[r²SCAN+U] monoclinic NiMgBaF7 (P21/c, no. 14): saturation magnetization = 0.093 T
[r2SCAN] trigonal RuFeV (P-3m1, no. 164): saturation magnetization = 0.85 T, spin polarisation P(EF) = 25 %